Computed values

PBEsol ΔSCF on r2SCAN+rVV10 geometries run on bare Ir(111) slab, surface Ir atom (bonded to 9 Ir, and to Cl and Al of the adsorbate; 0.1 Å above the adsorbate-free surface's top heavy atom) beside the adsorbed product of the step AlCl3 → AlCl2* + Cl*, surface coverage 0.98 nm⁻² (remark: its lab check passed, but had no case like this; the product may have lower forms) finished: core-level Ir 4f7/2 binding energy (from the Fermi level, calibrated to one measured line) = 60.53 eV, core-level Ir 4f7/2 binding-energy shift (relative to the substrate's own line) = -0.28 eV